Simulation summary

[r2SCAN] Pt-Al compound Pt2Al3 (P-3m1), freestanding (10-10) thin film (t = 2.99 nm), 25 atomic planes, both outermost planes Al, [1-210] transport at 300 K (remark: not checked against measurements): ballistic conductance per width = 16.2 G₀/nm, ballistic conductance per cross-sectional area = 0.420 ×10¹⁵ S/m², ratio to the bulk's ballistic conductance per area = 0.867, ratio to the bulk's conductivity (at the same constant relaxation time) = 0.786
[PBEsol on rescaled r2SCAN geometries] tantalum carbide TaC (Fm-3m), freestanding (110) thin film (t = 0.63 nm), 4 atomic layers thick, [1-10] transport direction, T = 300 K (remark: not checked against measurements): ballistic conductance per width = 6.21 G₀/nm, ballistic conductance per cross-sectional area = 0.766 ×10¹⁵ S/m², ratio to the bulk's ballistic conductance per area = 0.708, ratio to the bulk's conductivity (at the same constant relaxation time) = 0.467
[r2SCAN] titanium silicide TiSi2 (Fddd), freestanding (111) thin film (t = 0.87 nm), a < b < c setting, 14 atomic layers, Si-terminated on both faces with the cut 0.28 Å above the next Si layer, ordered Cl adlayer of 4.4 atoms/nm² on the top face, 300 K, current along [10-1] (remark: not checked against measurements): ballistic conductance per width (Fermi level shifted by -0.2 eV) = 4.00 G₀/nm, ballistic conductance per width (Fermi level shifted by -0.1 eV) = 3.69 G₀/nm, ballistic conductance per width (Fermi level shifted by +0.1 eV) = 4.32 G₀/nm, ballistic conductance per width (Fermi level shifted by +0.2 eV) = 4.11 G₀/nm
[PBEsol + non-self-consistent spin-orbit coupling on rescaled r2SCAN geometries] niobium phosphide NbP (I41md), freestanding (112) thin film (t = 0.66 nm), 6 atomic planes, asymmetric terminations, Nb-terminated upper surface with an ordered array of 3.4 F adatoms per nm², 300 K, current parallel to [11-1] (remark: not checked against measurements; functionals differ widely on its moments): ballistic conductance per width (Fermi level shifted by -0.2 eV) = 1.86 G₀/nm, ballistic conductance per width (Fermi level shifted by -0.1 eV) = 1.91 G₀/nm, ballistic conductance per width (Fermi level shifted by +0.1 eV) = 2.59 G₀/nm, ballistic conductance per width (Fermi level shifted by +0.2 eV) = 1.90 G₀/nm
[PBEsol] Co (P63/mmc), freestanding (0001) thin film (t = 0.79 nm), 4 atomic planes, ordered array of 9.6 Cl adatoms per nm² on the upper surface, at 300 K, current flow in the [11-20] direction (remark: not checked against measurements; a lower magnetic state may have been missed; the adsorbed atoms are so close that they probably repel and overlap): ballistic conductance per width (Fermi level shifted by -0.2 eV) = 9.08 G₀/nm, ballistic conductance per width (Fermi level shifted by -0.1 eV) = 8.96 G₀/nm, ballistic conductance per width (Fermi level shifted by +0.1 eV) = 10.8 G₀/nm, ballistic conductance per width (Fermi level shifted by +0.2 eV) = 11.3 G₀/nm
[PBEsol on rescaled r2SCAN geometries] Os-Al compound OsAl (Pm-3m), freestanding (110) thin film (t = 1.91 nm), 9 atomic layers thick, [001] transport direction, T = 300 K (remark: not checked against measurements): ballistic conductance per width (Fermi level shifted by -0.2 eV) = 29.7 G₀/nm, ballistic conductance per width (Fermi level shifted by -0.1 eV) = 28.2 G₀/nm, ballistic conductance per width (Fermi level shifted by +0.1 eV) = 26.6 G₀/nm, ballistic conductance per width (Fermi level shifted by +0.2 eV) = 25.2 G₀/nm
[RPBE on rescaled r2SCAN geometries] Au-Al compound AuAl2 (Fm-3m), freestanding (110) thin film (t = 2.34 nm), 11 atomic layers thick, [1-10] transport direction, T = 300 K (remark: not checked against measurements): ballistic conductance per width = 18.6 G₀/nm, ballistic conductance per cross-sectional area = 0.608 ×10¹⁵ S/m², ratio to the bulk's ballistic conductance per area = 0.870, ratio to the bulk's conductivity (at the same constant relaxation time) = 0.750
[r2SCAN] Al-Ir compound Al3Ir (P63/mmc), freestanding (11-20) thin film (t = 0.85 nm), 4 atomic layers thick, [1-100] transport direction, T = 300 K (remark: not checked against measurements): ballistic conductance per width = 5.14 G₀/nm, ballistic conductance per cross-sectional area = 0.466 ×10¹⁵ S/m², ratio to the bulk's ballistic conductance per area = 1.99, ratio to the bulk's conductivity (at the same constant relaxation time) = 1.95